{"compound": "the reaction HfH(NH2)(Cp)* → HfH(NH2)* + (Cp)* on Hf/N-terminated HfN(100)", "method": "rev-vdW-DF2", "remark": "this method puts whole depositions too far uphill", "ΔEr (each adsorbed species calculated separately) [eV]": 0.91}